{"formula": "ordered In0.5Al0.5P", "sg": "P-4m2, tetragonal", "case": "C_P center, dopant-favourable growth limit, (Δμ_C, Δμ_P) = (0, -0.76) eV with respect to the elements", "xc": "r2SCAN with HSE06 band edges + a hydrogenic model with r2SCAN's band mass", "remark": "not checked against measurements", "formation energy at the VBM for charge state 0 [eV]": 2.78}